Q: What does r²SCAN+rVV10 give for Au_1 on Ti(0001) (remark: this method missed its lab check on metal adatoms)?
A: The energy change on adsorbing an isolated atom on the surface (negative if bound) is -4.433 eV.

Task: estimate the LAK on r²SCAN geometries result for a Ga atom (bonded to 4 O; 3.98 Å from the defect) at interstitial H (charge -1; as a hydroxyl; nearest metals Zn at 2.4 Å, Zn at 2.4 Å, Ga at 2.7 Å, In at 3.0 Å and Zn at 3.4 Å) in amorphous InGaZnO4 with a low mass density of 5.24 g cm⁻³ (remark: such values missed their lab check; a learned potential made the glass; metals trap two of the electrons, and in HSE06 such forms are almost never as stable as charge +1; includes a lasting rearrangement of the glass).
Answer: ⁷¹Ga C_Q -16.6 MHz

Q: What does hybrid DFT (HSE06) give for polar orthorhombic (Pca21) HfO2 with Si on 3.12% of the cation sites (stress-free, one quasi-random Hf31SiO64 cell)?
A: The direction-averaged clamped-strain static permittivity is 21.9, the static dielectric constant along the long a axis at fixed strain is 18.7, the static dielectric tensor component ε22 at constant strain is 24.2 and the static dielectric constant along the polar c axis at fixed strain is 22.8.

Task: estimate the RPBE//rev-vdW-DF2 result for the reaction Ru(tmm)(CO)3* → Ru(CO)3* + tmm* on Ru(0001) precovered with 3.1 tmm per nm² (1.59 nm² cell, tmm: trimethylenemethane) (remark: only an estimate, as no saddle converged; it binds differently on the clean surface; the clean surface's value is doubtful).
Answer: ETS(covered) − ETS(clean), both relative to the gas phase 6.40 eV

Q: What does r²SCAN+rVV10 give for monolayer MoS2 under 1.5% of biaxial tension (remark: a thin slab's edges, which may be those of its other face)?
A: The valence band maximum relative to the vacuum level is -6.05 eV and the conduction band minimum relative to the vacuum level is -4.64 eV.

Task: estimate the r²SCAN+rVV10 result for a surface Al atom (bonded to 6 Ru and 4 Al, and to Ga of the adsorbate; 0.1 Å below the adsorbate-free surface's top heavy atom; one of 2 alike) beside reacted GaEt3 (split into C2H5Ga (on Al and Ru) and 2 × C2H5 (on Ru)) on clean RuAl(110) slab (coverage 1.00 per nm²) (remark: other products may be lower).
Answer: smallest bonded Al–Ru distance 2.51 Å, longest Al–Ru bond 2.64 Å, smallest bonded Al–Al distance 2.86 Å, Al-Al bond length (max) 3.00 Å and Al–Ga(ads) bond length 2.81 Å

Task: estimate the transition-state theory on HSE06-D3(BJ)//r²SCAN+rVV10 result for the reaction [C5H9O2]* + HfCp(NMe2)3 → NMe2* + [C5H9O2]Hf(C5H5)(NMe2)2* (HfCp(NMe2)3 = (cyclopentadienyl)tris(dimethylamido)hafnium) at a full inhibitor layer of pivalic acid (bound by tBuCOOH + OH* → C5H9O2* + H2O; 3.3 per nm²) on amorphous HfO2 with 6.7 OH/nm² (1.19 nm² cell, gas at 10 Pa) (remark: not checked against measurements; from a constrained structure, not a true saddle; one patch of a glass that a learned potential made; the final products' energy is unknown; with estimated vibrations).
Answer: log10 of the net turnover frequency in s⁻¹ at 150 °C, neglecting competing reactions -34.7, log10 of the net turnover frequency in s⁻¹ at 250 °C, neglecting competing reactions -29.5 and log10 of the net turnover frequency in s⁻¹ at 350 °C, neglecting competing reactions -25.9

Task: estimate the ωB97M-V/SMD//B3LYP-D4 with no outer waters result for [Ga(C10H12N2O8)]− in water (distorted octahedral, singlet, ligand bound by 2 amine N and 4 carboxyl O; ligand, in any protonation state: ethylenediaminetetraacetate).
Answer: IAO-derived charge on the gallium atom 1.21 e and intrinsic atomic orbital charge on the ethylenediaminetetraacetate ligand -2.22 e

Q: What does r²SCAN+rVV10 + harmonic transition-state theory on rescaled rev-vdW-DF2 geometries and vibrations give for H out-diffusion at the Ir(100) surface (1.7 H atoms/nm², from its most stable site 2.15 to 4.3 Å deep to that up to 2.15 Å deep, no tunneling) (remark: the real surface reconstructs, unlike this one)?
A: The common logarithm of the first-order rate constant (s⁻¹) at 200 °C is 6.6, the common logarithm of the first-order rate constant (s⁻¹) at 300 °C is 7.6 and the common logarithm of the first-order rate constant (s⁻¹) at 400 °C is 8.3.

Task: estimate the RPBE//rev-vdW-DF2 result for HCOOH* + Cl* → HCOO* + HCl* on Mo(110) predosed to 5.3 Cl per nm² (1.12 nm² cell) (remark: the layer rearranges into a higher form than its reference, and a lower one may exist; only an estimate, as no saddle converged).
Answer: activation energy relative to the separately adsorbed reactants 0.95 eV

Q: What does HSE06 on r²SCAN geometries give for an O atom (bonded to 1 In and 3 Zn; 3.19 Å from the defect) at an O vacancy holding two H (charge +2; as one H on metal and a hydroxyl; the missing O was bonded to 1 In and 3 Zn; nearest metals Zn at 1.9 Å, Zn at 1.9 Å, In at 2.4 Å, Zn at 2.5 Å and Zn at 3.0 Å) in amorphous ternary oxide containing indium and zinc in a mole ratio of 1 to 3 (remark: such values missed their lab check; a learned potential made the glass)?
A: The ¹⁷O QCC (C_Q) is 1.62 MHz.

Q: What does binary-encounter-Bethe (BEB) theory on Hartree-Fock orbitals with an ωB97M-V threshold give for gaseous TiCl2(OH) (name: dichloro(hydroxo)titanium) (remark: not checked against measurements; Hartree-Fock's electronic state may differ from DFT's)?
A: The Maxwellian electron-impact ionization rate coefficient at Te = 2 eV is 3.6e-16 m³/s, the Maxwellian electron-impact ionization rate coefficient at Te = 3 eV is 2.7e-15 m³/s, the Maxwellian electron-impact ionization rate coefficient at Te = 5 eV is 1.7e-14 m³/s and the Maxwellian electron-impact ionization rate coefficient at Te = 10 eV is 8.4e-14 m³/s.